The neutral point defect V_Ir in rhombohedral IrRh2NiAl4 (R-3m) (32-atom cell, from the pure elements) was studied in hybrid DFT (HSE06) (remark: doubtful: it includes the strain energy of another functional's geometry), where its formation energy equals 1.93 eV.
Within DFT-PBEsol, the neutral point defect V_Al (14-fold site) in tetragonal ScMn4Al8 (I4/mmm) (26-atom cell, from the pure elements) (remark: doubtful) is found to have a formation energy of 2.84 eV.
The neutral point defect V_C (site 5 of 7) in monoclinic Hf3TaNb3C7 (Cm) (42-atom cell, from the pure elements) was studied in r2SCAN+D3(BJ)+SOC (remark: doubtful: it includes the strain energy of another functional's geometry), where its formation energy equals 0.86 eV.
Within DFT-PBEsol, the neutral point defect V_I (site 2 of 2) in monoclinic GaI2 (gallium diiodide) (C2) (48-atom cell, I-rich) is found to have a formation energy of 2.03 eV.
The neutral point defect V_O (site 2 of 3) in orthorhombic ordered Ge0.2Si0.8O2 (F222) (30-atom cell, from the pure elements) was studied in hybrid DFT (HSE06) (remark: doubtful: two programs disagree under PBEsol), where its formation energy equals 5.96 eV.
The neutral point defect Kr_i in orthorhombic Na2NiFeF7 (Imma) (44-atom cell, from the pure elements) was studied in hybrid DFT (HSE06) (remark: not the ground state; doubtful: it includes the strain energy of another functional's geometry), where its formation energy equals 2.57 eV.
Within r2SCAN+rVV10, the neutral point defect O_i in hexagonal Hf10In3Sb3 (P-62m) (32-atom cell, from the pure elements) is found to have a formation energy of -5.35 eV.
Within DFT (r2SCAN), a neutral Al-on-Ag antisite (site 3 of 4) in Ag8Al3 (C2/m) (33-atom cell, Al-rich) is found to have a formation energy of -0.02 eV.